Computed values

## β-Si₃N₄(0001) with a mixed termination of 6.0 NH₂ nm⁻² and 6.0 NH nm⁻², etch step (*N)2(*NH)Si(OH) + H2O(g) → (*N)2Si(OH)2···*NH2 (H2O adding across the Si-N back bond (to *NH)), 1.50 nm² cell
rev-vdW-DF2//r2SCAN+rVV10 results
remark: not checked against measurements
binding energy of the reactant to the surface (negative if bound): -0.53 eV
energy of reaction (infinitely separated reactants to product): 0.98 eV

## (2×1)-reconstructed Si(100) surface with each dimer atom capped by a single F, etch step (*Si)2(*SiF)Si• + HCl(g) → (*Si)2(*SiF)SiCl + H(g) (the dangling bond taking Cl from HCl), 1.18 nm² cell
HSE06-D3(BJ)//r2SCAN+rVV10 results
remark: not checked against measurements
binding energy of the reactant to the surface (negative if bound): -0.30 eV
overall reaction energy (isolated reactants to isolated products): 0.38 eV
E(adsorbed products) − E(separated reactants): 0.37 eV
E_des of the gaseous product: 0.01 eV

## fluorine-covered α-cristobalite SiO₂(101) at 4.9 F atoms/nm², etch step (*O)3SiF + H(g) → (*O)2SiHF + *O• (H• breaking the Si-O back bond, from the Si side), 1.63 nm² cell
RPBE//r2SCAN+rVV10 results
remark: not checked against measurements
binding energy of the reactant to the surface (negative if bound): 0.07 eV
energy of reaction (infinitely separated reactants to product): 1.61 eV

## clean Ge(001)-2×1, reaction Si3H8(g) → SiH(SiH3)2* + H* (dissociative adsorption) at neighbouring atoms of two dimers in one row (bare Ge and bare Ge), 2.56 nm² cell
HSE06-D3(BJ)//r2SCAN+rVV10 results
remark: not checked against measurements
binding energy before reaction (negative if bound): -1.07 eV
E_rxn (product vs. separated reactants): -1.95 eV

## (2×1) phase of H-covered Si(001), reaction SiH3(g) + H* → SiH4(g) (abstraction by a radical) at a surface Ge atom next to Ge, 2.36 nm² cell
HSE06-D3(BJ)//r2SCAN+rVV10 with a CCSD(T) cluster correction results
remark: not checked against measurements
binding energy before reaction (negative if bound): -0.29 eV
reaction energy ΔE, separated reactants → separated products: -0.83 eV
reaction energy to the adsorbed product state, referenced to the separated reactants, before desorption: -1.11 eV
energy required to desorb the gaseous product: 0.28 eV

## otherwise clean GaN(11-20), reaction H2O(g) + CH3* → OH* + CH4(g) (exchange with a surface group; the molecule's H atom bonds to the surface group's C atom, and the rest of the molecule stays on the surface) at a surface Ga atom, a neighbouring N bears H, 1.14 nm² cell
r2SCAN+rVV10 results
remark: not checked against measurements
initial-state adsorption energy ΔE_ads (negative if energetically favourable): -1.66 eV
overall reaction energy ΔE (isolated reactants → isolated products): -0.20 eV

## hydroxylated monoclinic HfO2(-111), with 2.3 terminal OH, 2.3 bridging OH and 2.3 H2O per nm², reaction O-H* + SiMe3(NMe2) → O-SiMe3* + HNMe2 (first ligand exchange), 1.31 nm² cell
r2SCAN+rVV10 results
remark: not checked against measurements
initial-state adsorption energy ΔE_ads (negative if energetically favourable): -0.82 eV
overall reaction energy ΔE (isolated reactants → isolated products): -0.65 eV
overall reaction energy at the most favourable site found (isolated reactants → isolated products): -0.92 eV